DFT results

| Crystal | System | Method | Remark | Quadrupole coupling C_Q of ¹⁷O [MHz] |
|---|---|---|---|---|
| melt-quenched amorphous InGaZnO4 (quench rate 270 K/ps) | O atom (bonded to 3 In and 1 Ga; 2.95 Å from the defect) at interstitial H (charge +1; as a hydroxyl; nearest metals Ga at 2.3 Å, In at 2.5 Å, Ga at 2.5 Å, Zn at 2.6 Å and Ga at 2.7 Å) | HSE06 on r²SCAN geometries | such values missed their lab check; a learned potential made the glass | -2.49 |